Calculated properties

transition-state theory on HSE06-D3(BJ)//r2SCAN+rVV10 gives the reaction Y-O-H* + ZnEt2 → Y-O-ZnEt* + C2H6 (next cycle's ligand exchange; following O-H* + YCp3 → O-Y(C5H5)2* + CpH and then O-Y(C5H5)2* + H2O → O-Y(C5H5)(OH)* + CpH and then O-Y(C5H5)(OH)* + H2O → O-Y(OH)2* + CpH; the grafted Y is bonded to three O and one OH of the surface) on (101)-oriented alpha-cristobalite SiO₂ with a silanol number of 4.9 OH/nm2 (all single silanols) (1.63 nm² cell) (remark: r2SCAN+rVV10 missed its lab check on barriers; a surface group had already gained or lost an atom, unlike in the equation; the reference surface relaxed to a lower form; the starting fragment isn't quite the equation's) a log10(k/s⁻¹) from the adsorbed state at 300 °C of 2.6 and a log10(k/s⁻¹) from the adsorbed state at 400 °C of 4.2.
transition-state theory on rev-vdW-DF2//r2SCAN+rVV10 gives the reaction N-H* + NiCp2 → N-Ni(C5H5)* + CpH (first ligand exchange) on β-Si₃N₄(0001) surface with 6.0 NH₂/nm² and 6.0 NH/nm² (1.50 nm² cell) (remark: r2SCAN+rVV10 missed its lab check on barriers; a second program differs on some of this step's energies) a log10(k/s⁻¹) from the adsorbed state at 100 °C of -9.8, a log10(k/s⁻¹) from the adsorbed state at 200 °C of -5.1, a log10(k/s⁻¹) from the adsorbed state at 300 °C of -2.0 and a log10(k/s⁻¹) from the adsorbed state at 400 °C of 0.2.